First-principles data

We ran r²SCAN ΔSCF on r²SCAN+rVV10 geometries on a surface Si atom (bonded to F and 2 O, and to C of the adsorbate; 1.2 Å below the adsorbate-free surface's top heavy atom) beside reacted AlMe2Cl (split into CH3AlCl (on O) and CH3 (on Si)) on amorphous SiO₂ with 4.1 F atoms/nm² (coverage 0.69 × 10¹⁴ cm⁻²) (remark: its lab check passed, but had no case like this; one small patch, and a learned potential made the glass; the surface is metastable, as it has a lower form; other products may be lower) and found that its Si 2p3/2 XPS binding energy referred to the vacuum level of the surface before adsorption and calibrated to a single measured peak is 109.03 eV, its EB(Si 2p3/2) − EB(substrate Si 2p3/2) is -0.48 eV, its Si 2p3/2 XPS shift due to initial-state effects, measured from the substrate's own peak is -0.54 eV and its ΔBE_final(Si 2p3/2) vs. substrate peak is 0.06 eV. We ran PBEsol ΔSCF on r²SCAN+rVV10 geometries on a Si atom (in Cl2HSi; bonded to H and 2 Cl, and to F of the surface) of reacted SiHCl3 (split into Cl2FHSi (with F from the slab, with no bond to the surface) and Cl (on Si)) on F-terminated Si(100)-(2×1) (one F per dimer atom) (coverage 0.85 × 10¹⁴ cm⁻²) (remark: its lab check passed, but had no case like this; other products may be lower) and found that its Si 2p3/2 XPS binding energy referred to the vacuum level of the surface before adsorption and calibrated to a single measured peak is 108.78 eV and its EB(Si 2p3/2) − EB(substrate Si 2p3/2) is 3.15 eV.